| Crystal | Space group | Case | Method | Remark | Result |
|---|---|---|---|---|---|
| CeLaTa2Se2 | P4mm, No. 99 | lattice parameters set to CeLaTa2Te2 values | PBE | doubtful | DOS near EF (about ±0.2 eV) 1.435 states/eV per atom; spin polarization near EF 10.80 % |
| Rb2ZnCuCl6 | P-3m1 | - | r2SCAN | - | DOS near EF (about ±0.2 eV) 0.440 states/eV per atom; spin polarization near EF -100 %; maximum atom-resolved spin moment 0.551 Bohr magnetons |
| PbSiGe2 | R3m, No. 160 | -3% strain along [1-100], no Poisson relaxation | PBEsol | - | DOS near EF (about ±0.2 eV) 0.158 states/eV per atom; average Fermi velocity 6.156 10⁵ m/s; elastic strain energy 7.430 meV per atom; applied uniaxial stress (σ > 0 for tension) -2.911 GPa |
| AuPbO2 | P6_3/mmc, No. 194 | - | PBE | - | DOS near EF (about ±0.2 eV) 0.363 states/eV per atom |
| Hg3SSe2 | P-3m1 | on the lattice of Cd3SSe2 | r2SCAN | doubtful | DOS near EF (about ±0.2 eV) 0.416 states/eV per atom |
| Cu3Sn2Sb2 | Cm, No. 8 | - | LAK | - | DOS near EF (about ±0.2 eV) 0.336 states/eV per atom |
| Ga3AgSn | R3m, No. 160 | - | PBEsol | - | DOS near EF (about ±0.2 eV) 0.356 states/eV per atom |
| FeB-type TiSi | Pnma | +2% uniaxial strain along [100] | r2SCAN | - | DOS near EF (about ±0.2 eV) 0.294 states/eV per atom |